Computed values

MgAs2O6 (P-31m), temperature: 300 / Boltzmann equation in PET-MAD, on a structure that the potential relaxed and DFT didn't / coherence (tunnelling) conductivity normalised to total κL at room temperature (BTE, MLIP force constants): 2 % / Γ_4ph/Γ_total of heat-carrying modes (300 K, BTE, ML potential): 4 % / Λ50 at room temperature (phonon BTE, MLIP): 40.2 nm
Pt₃Pb₂O₈ (R3̄m, No. 166), temperature: 300 / Boltzmann equation in PET-MAD, on a structure that the potential relaxed and DFT didn't / coherence (tunnelling) conductivity normalised to total κL at room temperature (BTE, MLIP force constants): 4 % / Γ_4ph/Γ_total of heat-carrying modes (300 K, BTE, ML potential): 4 % / Λ50 at room temperature (phonon BTE, MLIP): 20.4 nm
Ga₂CuGe₂P₅ (C2, No. 5), temperature: 300 / Boltzmann equation in PET-MAD, on a structure that the potential relaxed and DFT didn't / coherence (tunnelling) conductivity normalised to total κL at room temperature (BTE, MLIP force constants): 0.0 % / Γ_4ph/Γ_total of heat-carrying modes (300 K, BTE, ML potential): 11 % / Λ50 at room temperature (phonon BTE, MLIP): 330.1 nm
Cu₂SrO₂ (I4₁/amd, No. 141), temperature: 300 / Boltzmann equation in PET-MAD, on a structure that the potential relaxed and DFT didn't / coherence (tunnelling) conductivity normalised to total κL at room temperature (BTE, MLIP force constants): 16 % / Γ_4ph/Γ_total of heat-carrying modes (300 K, BTE, ML potential): 21 % / Λ50 at room temperature (phonon BTE, MLIP): 6.7 nm
Cs₂SiP₂ (Ibam, No. 72), temperature: 300 / Boltzmann equation in PET-MAD, on a structure that the potential relaxed and DFT didn't / coherence (tunnelling) conductivity normalised to total κL at room temperature (BTE, MLIP force constants): 3 % / Γ_4ph/Γ_total of heat-carrying modes (300 K, BTE, ML potential): 14 % / Λ50 at room temperature (phonon BTE, MLIP): 11.3 nm
BaGe(BO3)2 (R-3), temperature: 300 / Boltzmann equation in PET-MAD, on a structure that the potential relaxed and DFT didn't / coherence (tunnelling) conductivity normalised to total κL at room temperature (BTE, MLIP force constants): 7 % / Γ_4ph/Γ_total of heat-carrying modes (300 K, BTE, ML potential): 13 % / Λ50 at room temperature (phonon BTE, MLIP): 16.8 nm
CuSm₂Li₂As₃ (P6₃mc, No. 186), temperature: 300 / Boltzmann equation in PET-OMat, on a structure that the potential relaxed and DFT didn't / coherence (tunnelling) conductivity normalised to total κL at room temperature (BTE, MLIP force constants): 3 % / Γ_4ph/Γ_total of heat-carrying modes (300 K, BTE, ML potential): 7 % / Λ50 at room temperature (phonon BTE, MLIP): 30.4 nm
ZnBr₂ (I4̄2d, No. 122), temperature: 300 / Boltzmann equation in PET-MAD, on a structure that the potential relaxed and DFT didn't / coherence (tunnelling) conductivity normalised to total κL at room temperature (BTE, MLIP force constants): 9 % / Γ_4ph/Γ_total of heat-carrying modes (300 K, BTE, ML potential): 27 % / Λ50 at room temperature (phonon BTE, MLIP): 8.5 nm
PdBaO₂ (Cmcm, No. 63), temperature: 300 / Boltzmann equation in PET-MAD, on a structure that the potential relaxed and DFT didn't / coherence (tunnelling) conductivity normalised to total κL at room temperature (BTE, MLIP force constants): 4 % / Γ_4ph/Γ_total of heat-carrying modes (300 K, BTE, ML potential): 7 % / Λ50 at room temperature (phonon BTE, MLIP): 14.5 nm
TaGaO₄ (Pbcn, No. 60), temperature: 300 / Boltzmann equation in PET-MAD, on a structure that the potential relaxed and DFT didn't / coherence (tunnelling) conductivity normalised to total κL at room temperature (BTE, MLIP force constants): 8 % / Γ_4ph/Γ_total of heat-carrying modes (300 K, BTE, ML potential): 5 % / Λ50 at room temperature (phonon BTE, MLIP): 39.2 nm / a-axis lattice thermal conductivity at room temperature (BTE, machine-learned potential): 9.62 W/(m K) / κ_lat along the b axis at room temperature from the phonon Boltzmann equation with a machine-learned potential: 6.64 W/(m K) / κL along c at room temperature (MLIP-BTE): 10.23 W/(m K)
CaI₂ (Fd3̄m, No. 227), temperature: 300 / Boltzmann equation in PET-MAD, on a structure that the potential relaxed and DFT didn't / coherence (tunnelling) conductivity normalised to total κL at room temperature (BTE, MLIP force constants): 6 % / Γ_4ph/Γ_total of heat-carrying modes (300 K, BTE, ML potential): 11 % / Λ50 at room temperature (phonon BTE, MLIP): 34.9 nm
AlBiBa₂O₆ (Fm3̄m, No. 225), temperature: 300 / Boltzmann equation in PET-MAD, on a structure that the potential relaxed and DFT didn't / coherence (tunnelling) conductivity normalised to total κL at room temperature (BTE, MLIP force constants): 8 % / Γ_4ph/Γ_total of heat-carrying modes (300 K, BTE, ML potential): 6 % / Λ50 at room temperature (phonon BTE, MLIP): 19.6 nm